Simulation summary

## van der Waals stack of 4 MoS2 monolayers in the sequence AbA–BaB–AbA–BaB, stacking order: bottom → top, anions: uppercase
DFT-LDA results
remark: not checked against measurements
valence band maximum relative to the vacuum above: -5.478 eV
conduction band minimum relative to the vacuum above: -4.620 eV

## a 5-layer stack of BN in Ab Ca Ab Ba Ab stacking, sites lettered from the bottom, anions in capitals
rev-vdW-DF2 with spin-orbit coupling results
remark: not checked against measurements
valence band maximum relative to the vacuum above (at 0.98 of the way from Γ to K): -5.947 eV
share of the valence band maximum on layer 1 from the bottom: 5 %
share of the valence band maximum on layer 2 from the bottom: 93 %
share of the valence band maximum on layer 3 from the bottom: 2 %
share of the valence band maximum on layer 4 from the bottom: 0.00 %
share of the valence band maximum on layer 5 from the bottom: 0.00 %

## two-layer HfSe2 with antiparallel alignment and atomic planes ordered AbC AcB from bottom to top, vertical pressure Pz = 8 GPa, site labels in bottom-up order, uppercase anions
DFT-LDA results
remark: not checked against measurements
valence band maximum relative to the vacuum above: -5.469 eV
conduction band minimum relative to the vacuum above: -5.259 eV

## a 3-layer stack of α-In2Se3 (fourfold side down) in AbBcA CbBaC AbBcA stacking, sites lettered from the bottom, anions in capitals
r2SCAN+rVV10 results
remark: not checked against measurements; rough, as the gap is nearly or fully closed
valence band maximum relative to the vacuum above (at 0.30 of the way from Γ to M): -6.706 eV
share of the valence band maximum on layer 1 from the bottom: 0.00 %
share of the valence band maximum on layer 2 from the bottom: 0.00 %
share of the valence band maximum on layer 3 from the bottom: 100 %
conduction band minimum relative to the vacuum above (at Γ): -6.780 eV
share of the conduction band minimum on layer 1 from the bottom: 0.00 %

## AbC AcB structure of the antiparallel (AP) bilayer with SnSe2 above HfSe2, sites labeled bottom to top, uppercase for anions and lowercase for cations, strained to the same lattice parameter
HSE06 on r2SCAN+rVV10 geometries results
remark: not checked against measurements
valence band maximum relative to the vacuum above (at Γ): -6.184 eV
share of the valence band maximum on layer 1 from the bottom: 99 %
share of the valence band maximum on layer 2 from the bottom: 1 %
conduction band minimum relative to the vacuum above (at M): -5.031 eV
share of the conduction band minimum on layer 1 from the bottom: 2 %
share of the conduction band minimum on layer 2 from the bottom: 98 %

## GaTe monolayer of the GaSe structure type on a polar single-layer α-In2Se3 substrate, 1×1 on 1×1 cells, the polar layer strained to fit, the polar layer's dipole towards GaSe-type GaTe, which lies on its fourfold side
rev-vdW-DF2 results
remark: not checked against measurements
valence band maximum relative to the vacuum above: -5.241 eV
conduction band minimum relative to the vacuum above: -4.420 eV

## 5-layer stack of WSe2 in AbA BcB AbA BcB CaC stacking, stacking order: bottom → top, anions: uppercase
HSE06 on r2SCAN+rVV10 geometries results
remark: not checked against measurements
valence band maximum relative to the vacuum above (at Γ): -5.299 eV
share of the valence band maximum on layer 1 from the bottom: 4 %
share of the valence band maximum on layer 2 from the bottom: 22 %
share of the valence band maximum on layer 3 from the bottom: 33 %
share of the valence band maximum on layer 4 from the bottom: 31 %
share of the valence band maximum on layer 5 from the bottom: 9 %

## 4-layer stack of H-MoTe2 in AbA BaB AbA BaB stacking, stacking order: bottom → top, anions: uppercase
DFT-LDA results
remark: not checked against measurements
valence band maximum relative to the vacuum above: -4.976 eV
conduction band minimum relative to the vacuum above: -4.244 eV